Computed values

- Ga5AlAs6 in C222, No. 21: MACE-MPA-0 (machine-learned potential) bulk modulus B 68 GPa
- HfSeS in P-3m1, No. 164, ε_biax = -1.5% in the (0001) plane: PET-MAD-S 1.6+D3(BJ) (machine-learned potential) elastic strain energy 5.067 meV per atom, half-trace of the in-plane stress tensor (compression negative) -2.344 GPa
- Ag2AuAsCl6 in Fm-3m, No. 225, in the K2AuAsCl6 lattice: DFT-PBEsol average nearest-neighbor distance 2.720 angstrom, average of the 12 shortest interatomic distances from the Ag site 3.590 angstrom
- SrZn2Sb2 in P-3m1, No. 164: PW91 N(E) within ~0.2 eV of EF 0.038 states/eV per atom